Computed values

## antipolar orthorhombic Pbca Hf0.5Zr0.5O2 with a strontium cation fraction of 3.12% and a compensating oxygen-vacancy concentration of 1.56% of O sites, on a (001) polar-phase template at +1% epitaxial strain, in its own energetically favored orientation, one Zr16Hf15SrO63 quasirandom configuration
r2SCAN+rVV10 results
remark: not checked against measurements
shortest edge of the pseudocubic cell: 4.992 Å
middle edge of the pseudocubic cell: 5.097 Å
longest edge of the pseudocubic cell: 5.314 Å

## added indium atom in amorphous SiOₓ at x = 1.75, electron chemical potential at midgap
HSE06 on r2SCAN geometries results
remark: not checked against measurements; the glass is a bond-switching model
most stable charge state: 1 e

## O vacancy near the SiO2/Al0.25Ga0.75N interface, polar faces of Al0.25Ga0.75N, interface 2: N-polar Al0.25Ga0.75N (000-1) vs. amorphous SiO2, site 1.8 Å inside the SiO2, bonded to 1 Ga + 1 Si
r2SCAN meta-GGA results
remark: one site in one model; a metastable level in HSE06; the defect moves or rebonds away from this site; not converged with the cell's size; the same calculation in HSE06 missed its lab check
transition level above valence band of Al0.25Ga0.75N (+2/+1): 2.39 eV
transition level above valence band of Al0.25Ga0.75N (+1/0): 0.80 eV

## InGaZnO4 (amorphous), reaction Zn-O + NH3 → Zn-NH2 + H-O of one molecule with one Zn-O bond, one typical site, d(Zn–O) = 1.97 Å, ∠Zn–O–X = 92°, 115° and 139° to this bond, attacked Zn coordination 5 O, leaving O coordination 1 Zn + 3 In
PBE0-D3(BJ) on r2SCAN+rVV10 geometries results
remark: barely checked against measurements; a learned potential made the glass; other bonds change too; probably about 0.2 eV too low, to judge by coupled cluster on molecules; the search is unsure in glasses with a metal; the attacked bond doesn't fully break
transition-state energy (relative to the free gas and the empty glass): 1.73 eV

## amorphous mixed oxide of indium, gallium and zinc in the atomic proportions 1:2:1, O atom (bonded to 1 In and 2 Ga; 3.56 Å from the defect) (the lower in shift of 2 such) at an O vacancy holding two H (charge +2; as one H on metal and a hydroxyl; the missing O was bonded to 1 In, 1 Ga and 1 Zn; nearest metals Zn at 1.9 Å, Ga at 2.1 Å, In at 2.9 Å, Ga at 3.3 Å and Ga at 3.3 Å)
r2SCAN meta-GGA results
remark: not checked against measurements; a learned potential made the glass; without the cell's charged background, about 0.2 eV higher per unit of positive charge; with the core hole its sign may differ
initial-state O 1s binding-energy shift (relative to its element's mean in the defect-free film): -0.21 eV
initial-state O 1s binding-energy shift (relative to the same atom without the defect): -0.05 eV

## IrSi (iridium monosilicide) [Pnma], Y_Si center
r2SCAN meta-GGA results
Bader charge of Y: 1.67 e
magnetic moment of Y: 0 μB
relaxation volume: 13.9 Å³
shortest Y-Ir distance: 2.65 Å
shortest Y-Si distance: 2.92 Å

## Ta4N3 [I4/mmm], H migration by the interstitial mechanism
PBEsol on rescaled r2SCAN geometries results
remark: not checked against measurements
migration barrier for diffusion within the (001) plane (without zero-point energy): 3.20 eV
migration barrier for diffusion within the (001) plane (with zero-point energy from r2SCAN): 3.29 eV

## zircon (ZrSiO4), (P_Si + V_Zr) complex, charge 0, spin 1/2, about C1 symmetry, nucleus: Si with 4 O at 1.60 to 1.70 Å, 1.7 Å from the atom with the most spin
HSE06 hybrid DFT results
remark: this charge is never the stable one; the isotropic part lacks core polarization
isotropic ²⁹Si hyperfine coupling a: 32.9 MHz
axial ²⁹Si hyperfine coupling b (A∥ = a + 2b): -1.02 MHz

## pristine (010) facet of Pnma NiSi (smallest lattice constant b), S atom (bonded to 2 O, and to Ni of the surface) of intact adsorbed SO2, adsorbed at an areal density of 0.89/nm²
RPBE ΔSCF on r2SCAN+rVV10 geometries results
remark: not checked against measurements; the thin slab distorts; the surface is metastable, as it has a lower form
core-level S 2p3/2 binding-energy shift (relative to S bonded to 2 O in gaseous SO2, after adding the adsorbate-free surface's work function): -5.23 eV

## W (tungsten) [Im-3m], step along [-111] on the (211) surface, stepped (312) face without reconstruction, monolayer steps, 6.7 Å terrace width, 8-coordinate W atom counting bonds up to 3.28 Å
DFT (PBEsol) results
outward displacement from the bulk site (normal to the vicinal surface): -0.18 Å
mean change in its bond lengths from the bulk: -2.6 %
centre of its occupied d states (relative to the Fermi level): -2.21 eV

## amorphous mixed oxide of indium, gallium and zinc in the atomic proportions 3:2:1, O atom (bonded to 1 In, 1 Ga and 2 Zn; 3.01 Å from the defect) at interstitial H (charge -1; as a hydroxyl; nearest metals Ga at 2.4 Å, Ga at 2.5 Å, In at 2.6 Å, In at 2.9 Å and Ga at 3.3 Å)
HSE06 on r2SCAN geometries results
remark: such values missed their lab check; a learned potential made the glass; metals trap two of the electrons, and in HSE06 such forms are almost never as stable as charge +1
quadrupole coupling C_Q of ¹⁷O: -2.44 MHz

## α-cristobalite SiO2(101) with a single-silanol surface concentration of 4.9 × 10¹⁴ cm⁻², reaction B-O-H* + TiCl4 → B-O-TiCl3* + HCl (next cycle's ligand exchange; following O-H* + BCl3 → O-BCl2* + HCl and then O-BCl2* + H2O → O-BCl(OH)* + HCl and then O-BCl(OH)* + H2O → O-B(OH)2* + HCl; the grafted B is bonded to one O of the surface), 1.63 nm² supercell
r2SCAN+rVV10 results
length of the new Ti-O bond in the product: 1.80 Å

## amorphous ternary oxide containing gallium and zinc in a mole ratio of 5 to 1, O atom (neighbours Ga at 1.87 Å (which has 5 O), Ga at 1.93 Å (5 O), Ga at 1.95 Å (5 O)), defect-free, melt-quenched sample 3, broadened by 1 eV, energy scale aligned to the experimental peak of ZnO
r2SCAN with a full core hole results
remark: not checked against measurements; a learned potential made the glass
peak cross-section of the O K-edge absorption (1st of 2 peaks): 1.30 Mb
peak cross-section of the O K-edge absorption (2nd of 2 peaks): 0.70 Mb

## amorphous Al2O3 on β-Ga2O3(-201), O atom (bonded to 2 Al at 1.85 to 1.93 Å and 2 Ga at 2.09 to 2.23 Å; 2.7 Å from the defect's centre; 1.2 Å into the amorphous Al2O3 from the interface) at interstitial H (charge +1; 0.1 Å into the amorphous Al2O3 from the interface) in a stack
PBEsol ΔSCF on HSE06 geometries results
remark: atoms' shifts narrowly missed their lab check; one small model of the interface; the glass has partly ordered; includes this model's interface dipole
core-level O 1s binding-energy shift (relative to the mean line inside the β-Ga2O3 without the defect): 0.93 eV
initial-state part of the O 1s shift (relative to the mean line inside the β-Ga2O3 without the defect): 0.62 eV
final-state (screening) part of the O 1s shift (relative to the mean line inside the β-Ga2O3 without the defect): 0.31 eV

## amorphous mixed oxide of indium, gallium and zinc in the atomic proportions 5:1:6, O atom (bonded to 4 In; 2.81 Å from the defect) at an O vacancy with one H 3.7 Å away (charge -1; as H on metal; the missing O was bonded to 2 In and 2 Zn; the metals nearest to the vacant site are Zn at 1.8 Å, In at 2.0 Å, Zn at 2.3 Å, In at 2.7 Å and In at 3.4 Å)
LAK on r2SCAN geometries results
remark: such values missed their lab check; a learned potential made the glass; it may ionize in a larger cell; metals trap two of the electrons, and in HSE06 such forms are almost never as stable as charge +1
quadrupole coupling C_Q of ¹⁷O: 4.25 MHz

## SiHCl2 adsorbed on a Co/Si-terminated CoSi(100) slab already carrying 0.6 iPr-dad per nm², 1.56 nm² cell, iPr-dad: 1,4-diisopropyl-1,4-diazabutadiene
rev-vdW-DF2 results
remark: this method missed its lab check on clean surfaces; the clean surface's cell may differ in width
change in adsorption energy from the clean surface (positive if weaker): -0.14 eV